First-principles data

[Boltzmann equation in PET-MAD, on a structure that the potential relaxed and DFT didn't] MgSe in Fm-3m, temperature: 300, grain: 20: κC/(κP + κC) at 300 K (phonon BTE, ML potential) = 1.08 %, fraction of the scattering of heat-carrying phonons arising from four-phonon (4ph) processes at 300 K in a Boltzmann transport calculation with a machine learning interatomic potential (MLIP) = 17.6 %, phonon mean free path at which the normalized cumulative κL reaches 0.5 (BTE with an MLFF, T = 300 K) = 71.0 nm, lattice thermal conductivity along the a axis at 300 K from the Boltzmann transport equation with a machine learning interatomic potential = 10.22 W m⁻¹ K⁻¹, lattice contribution to the thermal conductivity along b at 300 K (Boltzmann transport, ML interatomic potential) = 10.22 W m⁻¹ K⁻¹, c-axis κ_lat at 300 K from Boltzmann transport with a machine-learned force field = 10.22 W m⁻¹ K⁻¹
[r2SCAN+rVV10] Ga2GeS in I-42d: mean atomic volume = 21.8 Å3/atom
[Eliashberg theory (on r2SCAN's linear response, with PBEsol's spin-orbit correction)] iridium boride Ir3B2 in Fdd2: r2SCAN electronic specific heat coefficient γ, including any spin-orbit correction = 10.46 mJ/(mol K²), anisotropic Eliashberg Tc (r2SCAN, with any spin-orbit correction) = 2.6 K, λep = 0.56, superconducting critical temperature Tc from the isotropic Eliashberg equations = 2.1 K, r2SCAN pairing gap variation over the Fermi surface, with spin-orbit correction if any = 50 %, intrinsic London penetration depth from r²SCAN, with any correction for spin-orbit coupling = 73 nm
[HSE06] AgCuHgSiS4 in I-4, temperature: 300: κL along the highest-κL direction (BTE, HSE06, 300 K) = 1.27 W m⁻¹ K⁻¹, direction-averaged LTC in the isotopically pure limit at 300 K (phonon BTE at the HSE06 level) = 1.12 W m⁻¹ K⁻¹, fraction of the scattering of heat-carrying phonons arising from four-phonon (4ph) processes in an HSE06 Boltzmann transport calculation at 300 K = 26.6 %, Λ at κ_cum/κL = 0.5 (HSE06 phonon BTE, 300 K) = 52.5 nm, lattice thermal conductivity κa at 300 K (Boltzmann transport, HSE06 hybrid functional) = 1.27 W m⁻¹ K⁻¹, κL along b at 300 K (BTE, HSE06) = 1.27 W m⁻¹ K⁻¹
[r2SCAN+rVV10] Sn(OH)Br in C2/m: incompressibility = 20 GPa
[HSE06] orthorhombic AgInS2: E_f = -0.56 eV/atom
[r2SCAN] calcium gadolinium palladium arsenide CaGdPd2As2 in P63/mmc: mean atomic volume = 20.9 Å3/atom
[r2SCAN] TiGeO4 in P-421m: E_f = -2.52 eV/atom
[r2SCAN+rVV10] zinc gold gallium sulfide ZnAuGaS3 in P1, (0 0 1) slab: surface energy σ = 0.46 J m-2
[HSE06] NaY(SeO3)2 in R3: computed VBM–CBM gap = 5.06 eV
[r2SCAN+rVV10] copper indium aluminum selenide Cu2InAlSe4 in I-4, (1 0 2) slab: surface energy σ = 0.63 J m-2
[r2SCAN] Mn2Pd5Cu intermetallic in I4/mmm: ρ_calc = 10.15 g/cc, formation energy with respect to competing phases = 21 meV/atom, cohesive energy = 4.21 eV/atom, DOS at the Fermi level = 0.53 per eV per atom
[Boltzmann equation in r2SCAN] Cu2HgSiSeS3 in Cm: fractional contribution of intermode tunnelling to κph at T = 300 K from the phonon Boltzmann equation in r2SCAN = 8.33 %, κph anisotropy ratio (max/min, 300 K, r2SCAN-BTE) = 1.92, lowest directional κL at 300 K (r2SCAN, phonon BTE) = 0.85 W m⁻¹ K⁻¹, average frequency-normalised phonon broadening at 300 K at the r2SCAN level = 4.2 %, avg. lattice thermal conductivity (LTC) at 300 K with the r2SCAN meta-GGA = 1.35 W m⁻¹ K⁻¹
[phonons at Γ and the response to a field (r2SCAN+rVV10)] calcium cadmium selenide CaCd2Se3 in Imm2: static permittivity entered in the AMSET transport calculation = 8.3, effective polar phonon frequency in energy units = 26 meV
[HSE06] InGeS3 in P-31m: mean atomic volume = 26.4 Å3/atom
[r2SCAN+rVV10] Y4BiTe7 in P-4m2, (111) surface: WF = 4.26 eV
[r2SCAN+rVV10] copper cadmium gallium sulfide CuCdGaS3 in Cc, (3 3 -1) slab: surface energy σ = 0.69 J m-2
[r2SCAN] Sc2Cu3 in I4/mmm: ρ_calc = 5.93 g/cc, formation energy with respect to competing phases = 17 meV/atom, cohesive energy = 4.18 eV/atom, DOS at the Fermi level = 0.57 per eV per atom
[HSE06] scandium indium telluride ScInTe3 in Cmc21: magnetic moment per atom = 0.00 μ_B/atom
[r2SCAN] YbNi4Cd intermetallic in F-43m, (1 1 0) slab: surface energy σ = 1.80 J m-2
[PBEsol] gadolinium chloride Gd2Cl3 in C2/m, temperature: 300 (remark: without scattering by spins): lattice thermal conductivity along the most conductive direction at 300 K from the Boltzmann transport equation with PBEsol = 4.80 W m⁻¹ K⁻¹, κl,avg (300 K, isotopically pure, BTE, PBEsol) = 3.00 W m⁻¹ K⁻¹, phonon thermal conductivity in the a direction at 300 K from the BTE with PBEsol force constants = 1.59 W m⁻¹ K⁻¹, BTE-calculated LTC parallel to the b axis at 300 K using the PBEsol functional = 4.80 W m⁻¹ K⁻¹, κ_lat,c (300 K, BTE, PBEsol) = 1.73 W m⁻¹ K⁻¹
[r2SCAN] Cu2CdSiTe2Se2(1 0 0) slab in C2 (remark: may be polar): surface energy σ = 0.63 J m-2
[PBEsol] La4Cu intermetallic in I4/m: ωln = 6.5 meV, defect-free London length λL = 88 nm, clean-limit coherence length = 23 nm, Fermi-surface variation of the superconducting energy gap Δ = 23 %, product λ⟨ω²⟩ of EPC constant and mean square phonon frequency = 74 meV²
[r2SCAN] Cu8Ga intermetallic in I4/mmm, (2 1 1) slab: WF = 4.45 eV
[r2SCAN] yttrium copper oxide Y3CuO in Cmcm, (0 2 3) slab: WF = 3.31 eV
[ensemble Monte Carlo (on r2SCAN's valleys corrected by HSE06)] sodium silver gallium oxide NaAgGa2O4 in I-4: Monte Carlo electron mobility along the field = 150 cm2/V·s, ensemble-averaged electron energy at a field strength of 300 kV/cm = 0.468 eV, average electron velocity over the first 50 nm at 300 kV/cm = 1.92 10⁷ cm/s, v_drift (electrons, F = 300 kV/cm) = 2.17 10⁷ cm/s
[r2SCAN+rVV10] palladium bismuth telluride Pd3Bi2Te2 in C2/m: E_f = -0.32 eV/atom
[Ziman's formula (on r2SCAN's electron-phonon coupling, with PBEsol's spin-orbit correction)] hafnium zinc nitride Hf3ZnN in Cmcm: d ln ρe-ph/dT at T = 300 K (r2SCAN, SOC-corrected where applicable) = 0.366 % per K
[HSE06] Cs3BS3 in P21/c: computed VBM–CBM gap = 3.53 eV
[r2SCAN] copper niobium oxide Cu3Nb2O8 in P-1: mean atomic volume = 11.5 Å3/atom
[HSE06] cadmium scandium oxide CdSc2O4 in Fd-3m: computed direct band gap = 4.50 eV, computed E_gap with SO coupling = 4.49 eV
[r2SCAN] cesium lithium terbium chloride Cs2LiTbCl6 in Fm-3m, (1 1 1) slab (remark: 4f levels left out): valence band maximum below the vacuum level = 6.69 eV